Simulation summary

Crystal	Space group	Functional	Result
Ba2Ca2BiPO	I4mm	r2SCAN+rVV10 and r2SCAN	elastic modulus c11 93.1 GPa; elastic modulus c12 34.2 GPa; elastic modulus c13 23.1 GPa; elastic modulus c33 76.8 GPa; elastic modulus c44 22.5 GPa; elastic modulus c66 53.9 GPa
KVO(PO4)	P212121	r2SCAN+U and HSE06	elastic modulus c44 25.4 GPa; elastic modulus c55 23.0 GPa; elastic modulus c66 24.0 GPa
huntite-type neodymium ferroborate	-	r2SCAN+U and HSE06	elastic modulus c11 328 GPa; elastic modulus c12 191 GPa; elastic modulus c13 112 GPa; elastic modulus c33 206 GPa; elastic modulus c44 50.9 GPa; elastic modulus c14 28.1 GPa
AgMgVO4	I-4	DFT (r2SCAN)	elastic modulus c11 78.3 GPa; elastic modulus c12 45.4 GPa; elastic modulus c13 56.0 GPa; elastic modulus c33 80.1 GPa; elastic modulus c44 17.2 GPa; elastic modulus c66 17.4 GPa
LiHSeO3 (lithium hydrogen selenite)	P212121	DFT (r2SCAN)	elastic modulus c11 28.7 GPa; elastic modulus c12 18.4 GPa; elastic modulus c13 11.1 GPa; elastic modulus c22 45.3 GPa; elastic modulus c23 12.8 GPa; elastic modulus c33 64.0 GPa
SrBiO2(NO3)	Cm	DFT (r2SCAN)	elastic modulus c46 0.8 GPa
MgInGaO4	R3m	DFT (r2SCAN)	elastic modulus c11 259 GPa; elastic modulus c12 141 GPa; elastic modulus c13 118 GPa; elastic modulus c33 253 GPa; elastic modulus c44 75.0 GPa; elastic modulus c14 -10.8 GPa
Cu3VO6	Cmc21	r2SCAN and HSE06	elastic modulus c44 19.6 GPa; elastic modulus c55 36.5 GPa; elastic modulus c66 21.8 GPa
BaAlGeH	P3m1	DFT (r2SCAN)	elastic modulus c11 127 GPa; elastic modulus c12 27.5 GPa; elastic modulus c13 23.2 GPa; elastic modulus c33 72.8 GPa; elastic modulus c44 41.9 GPa; elastic modulus c14 -16.3 GPa
Nb2P4O15	P21	DFT (r2SCAN)	elastic modulus c11 149 GPa; elastic modulus c12 26.6 GPa; elastic modulus c13 17.7 GPa; elastic modulus c22 54.7 GPa; elastic modulus c23 26.3 GPa; elastic modulus c33 47.6 GPa
Ba2Si5N8	Pmn21	DFT (r2SCAN)	elastic modulus c44 113 GPa; elastic modulus c55 105 GPa; elastic modulus c66 91.5 GPa
MgInGaSe4	I-4	r2SCAN+rVV10 and r2SCAN	elastic modulus c16 -0.5 GPa
ordered Mg0.5Hg0.5S	Pna21	DFT (r2SCAN)	elastic modulus c44 15.1 GPa; elastic modulus c55 14.7 GPa; elastic modulus c66 16.7 GPa
FeIn(AsO4)2	I-4m2	r2SCAN+U and HSE06	elastic modulus c11 243 GPa; elastic modulus c12 72.9 GPa; elastic modulus c13 129 GPa; elastic modulus c33 369 GPa; elastic modulus c44 66.2 GPa; elastic modulus c66 34.8 GPa
La5Y3O12	I212121	DFT (r2SCAN)	elastic modulus c44 53.3 GPa; elastic modulus c55 53.7 GPa; elastic modulus c66 54.6 GPa
InAl2Sb3	Cc	r2SCAN+rVV10 and r2SCAN	elastic modulus c11 97.1 GPa; elastic modulus c12 34.9 GPa; elastic modulus c13 28.9 GPa; elastic modulus c22 97.3 GPa; elastic modulus c23 29.0 GPa; elastic modulus c33 103 GPa